180° domain boundary on (11-20) in wurtzite AlN, IDB in the armchair configuration
functional: HSE06 on r2SCAN+rVV10 geometries
remark: not checked against measurements
wall energy: 289.2 mJ/m²
barrier for the whole wall to move one step: 301.5 mJ/m²

180° domain wall on (010) in polar orthorhombic (Pca21) HfO2, tetragonal arrangement kept, polar layers translated by half a lattice period, biaxial strain +1% across the polar direction
functional: HSE06 on r2SCAN+rVV10 geometries
remark: not checked against measurements
wall energy: 310.5 mJ/m²

the 180° domain wall on (11-20) in R3c LiTaO3, the Y wall, at +2% biaxial strain across the polar axis
functional: PBEsol
remark: not checked against measurements
wall energy: 59.8 mJ/m²
barrier for the whole wall to move one step: 15.5 mJ/m²
change in polarization across the wall: 109.6 μC/cm²

180° domain wall on (010) in polar orthorhombic (Pca21) Hf0.5Zr0.5O2, with the tetragonal pattern reversed and the polar layers in register, which is locally Pbca, cations ordered in planes that alternate along c, at +1% biaxial strain across the polar axis
functional: PBEsol
remark: not checked against measurements
wall energy: -5 mJ/m²
barrier for the whole wall to move one step (with oxygen crossing the cation plane): 216.0 mJ/m²
change in polarization across the wall (with oxygen crossing the cation plane): 136.3 μC/cm²

the 180° domain wall on (010) in polar orthorhombic (Pca21) ZrO2, with the tetragonal pattern reversed and the polar layers shifted by half a cell, at +1% biaxial strain across the polar axis
functional: r2SCAN+rVV10
remark: not checked against measurements
wall energy: 247.1 mJ/m²
barrier for the whole wall to move one step (with oxygen staying in its cation tetrahedron): 382.1 mJ/m²
change in polarization across the wall (with oxygen staying in its cation tetrahedron): 99.8 μC/cm²
expansion across the wall: 4 pm

180° domain boundary on (10-10) in wurtzite CuI, zigzag IDB*, -3% biaxial strain in the c-plane
functional: PBEsol
remark: not checked against measurements; sensitive to the k-mesh; a lower form on the path isn't counted
wall energy: -122.3 mJ/m²

180° polarization domain wall with (100) as its wall plane in ferroelectric tetragonal PbTi0.833Zr0.167O3, one random 180-site configuration
functional: HSE06 on r2SCAN+rVV10 geometries
remark: not checked against measurements; the walls aren't all flat
wall energy: 193 mJ/m²

180° domain boundary on (10-10) in wurtzite GaN, zigzag IDB*, -4% biaxial strain in the c-plane
functional: r2SCAN+rVV10
remark: not checked against measurements
wall energy: 424.7 mJ/m²
barrier for the whole wall to move one step: 797.6 mJ/m²
field that removes the barrier for the whole wall to move at 0 K: 36 MV/cm
change in polarization across the wall: 304.4 μC/cm²

180° domain boundary on (11-20) in wurtzite ZnO, armchair inversion domain boundary, +3% biaxial strain perpendicular to the c axis
functional: r2SCAN
remark: not checked against measurements
wall energy: 152.5 mJ/m²
barrier for the whole wall to move one step: 83.4 mJ/m²
change in polarization across the wall: 144.0 μC/cm²

the 180° domain wall on (10-10) in wurtzite Ga0.917Y0.083N, the zigzag inversion boundary IDB*, one random arrangement of 216 sites
functional: PBEsol on r2SCAN+rVV10 geometries
remark: not checked against measurements
wall energy: 242 mJ/m²
mean barrier for the wall to move one step, held flat: 494 mJ/m²

180° domain boundary on (11-20) in wurtzite Al0.833Sc0.083Ga0.083N, {11-20} inversion domain boundary, 240 sites, one random draw of the alloy disorder
functional: PBEsol on r2SCAN+rVV10 geometries
remark: not checked against measurements
wall energy: 271 mJ/m²
mean barrier for the wall to move one step, held flat: 267 mJ/m²

180° domain boundary on (10-10) in wurtzite Al0.917Yb0.083N, IDB*-type inversion domain wall (zigzag), one random occupation of a 216-site cell
functional: r2SCAN on r2SCAN+rVV10 geometries
remark: not checked against measurements
wall energy: 191 mJ/m²
mean barrier for the wall to move one step, held flat: 527 mJ/m²

180° domain boundary on (21-30) in wurtzite Zn0.833Mg0.167O, IDB* model, kink interval 2½ cells, step mechanism: kink motion, random configurations: 1, sites: 216
functional: HSE06 on r2SCAN+rVV10 geometries
remark: not checked against measurements
wall energy: 156 mJ/m²

180° domain boundary on (11-20) in wurtzite Ga0.817Sc0.183N, {11-20} inversion domain boundary, 240 sites, one random draw of the alloy disorder
functional: HSE06 on r2SCAN+rVV10 geometries
remark: not checked against measurements
wall energy: 287 mJ/m²
mean barrier for the wall to move one step, held flat: 252 mJ/m²

the 180° domain wall on (10-10) in wurtzite Al0.833Y0.167N, the zigzag inversion boundary IDB*, one random arrangement of 216 sites
functional: r2SCAN+rVV10
remark: not checked against measurements
wall energy: 187 mJ/m²
mean barrier for the wall to move one step, held flat: 491 mJ/m²

the head-to-tail 90° domain wall on (101) in tetragonal PbTiO3
functional: PBEsol
remark: not checked against measurements
wall energy: 73.4 mJ/m²
barrier for the whole wall to move one step: 13.6 mJ/m²
change in polarization across the wall: 151.7 μC/cm²

the 180° domain wall on (11-20) in wurtzite MgTe, the armchair inversion boundary, at +3% biaxial strain across the polar axis
functional: r2SCAN
remark: not checked against measurements
wall energy: 57.1 mJ/m²
barrier for the whole wall to move one step: 67.2 mJ/m²
change in polarization across the wall: 79.7 μC/cm²

180° domain boundary on (31-40) in wurtzite CdS, stepped IDB* (a kink each 3½ cells), propagating through movement of those kinks
functional: r2SCAN+rVV10
remark: not checked against measurements
wall energy: 132.2 mJ/m²
barrier for the whole wall to move one step: 46.0 mJ/m²
field that removes the barrier for the whole wall to move at 0 K: 17 MV/cm
change in polarization across the wall: 105.7 μC/cm²